DFT-HSE06 gives the point defect Nb(Hf) in monoclinic HfO2 in No. 14 (charge 0, spin 1/2, about C1 symmetry, nucleus: O with 1 Nb at 2.16 Å and 3 Hf at 2.16 to 2.26 Å, 2.16 Å from the atom with the most spin) an isotropic ¹⁷O hyperfine coupling a of 1.56 MHz, an axial ¹⁷O hyperfine coupling b (A∥ = a + 2b) of -3.77 MHz, a quadrupole coupling eQVzz/h of ¹⁷O of -1.11 MHz, a field-gradient asymmetry η of 0.39, a net spin on the atom (in its Voronoi cell) of 0.032 electrons and a net p spin on the atom (in its PAW sphere) of 0.008 electrons.
r2SCAN on HSE06 geometries gives the Hf(Al)–O(i) complex in alpha-Al2O3 in No. 167 (charge +2, spin 1/2, about C1 symmetry, nucleus: O with 1 O at 1.35 Å and 3 Al at 1.90 to 2.14 Å, 1.35 Å from the atom with the most spin) (remark: in a test radical the isotropic part was over 25% off the all-electron value) an isotropic ¹⁷O hyperfine coupling a of -19.7 MHz and an axial ¹⁷O hyperfine coupling b (A∥ = a + 2b) of -27.7 MHz.